According to PBE, hexagonal Co₃HfC₂ (P6/mmm, No. 191) has an enthalpy of formation of -0.12 eV per atom.